{"compound": "reaction Ru(EtCp)2* → Ru(EtCp)* + (EtCp)* on Ru(0001) precovered with 0.6 (EtCp) per nm²", "system": "periodic surface cell of 1.59 square nanometres", "method": "harmonic transition-state theory on rev-vdW-DF2", "remark": "this method missed its lab check on clean surfaces' barriers; any barrier to entering the layer is left out; DFT didn't follow the whole path; may be too fast, as any rise to the separated fragments isn't counted", "log10 of the probability of reaction per impinging gas molecule at 300 °C, provided the layer does not block it": -4.5}
{"compound": "the reaction MoH2Cp2* → MoH2(cyclo[CCHCHCHCH])(Cp)* + H* on Mo(110) precovered with 11.4 H per nm²", "system": "1.75 nm² cell", "method": "harmonic transition-state theory on optB88-vdW//rev-vdW-DF2", "remark": "the same calculation in rev-vdW-DF2 missed its lab check on clean surfaces' barriers; the barrier may be far too high, as the path may not begin at the reactant's lowest pose; may be too fast, as any rise to the separated fragments isn't counted", "log10 of the probability of reaction per impinging gas molecule at 300 °C, provided the layer does not block it": 0.0}